First-principles data

The band of the O-H stretch of hydrogen-bonded OH bonded to Si (one mode per cell) at the reacting site after the step O-HfI3* + H2S → O-HfI2(SH)* + HI (earlier: HfI4 binds at O-H and loses I as HI) on low-cristobalite SiO2(101) (single-silanol coverage: 4.9 nm⁻²) (1.6 nm² per periodic cell) was studied in rev-vdW-DF2 (remark: the product may have lower forms), where its mean length of the stretching bonds equals 0.992 Å.
Within r2SCAN+rVV10, the band of the Si-H stretch of SiH bonded to two Ge and Si (one mode per cell) at the reacting site after the step SiH2* → SiH* + H* (bridging neighbouring atoms of two dimers in one row (Ge and Ge)) on otherwise clean Si(001)-2×1 (2.4 nm² cell) (remark: the product may have lower forms) is found to have a mean length of the stretching bonds of 1.505 Å and a Cartesian force constant between the bond's two atoms (along the bond) of 15.3 eV/Å².